Calculated properties

Cs2SnCl5I [I4mm], on the lattice of Cs2GeCl5I | DD-r2SCANH | computed band gap 4.03 eV
RbSbO₂ [C2/c] | AM05 | computed band gap 2.13 eV